Computed values

[PBEsol] CuCo₂AlO₄ (space group #12), at a pressure of 12 GPa: N(E) within ~0.2 eV of EF = 0.338 states/eV per atom
[PBE] Al8P2As3Sb3 (space group P3m1): V/N = 25.2 Å3/atom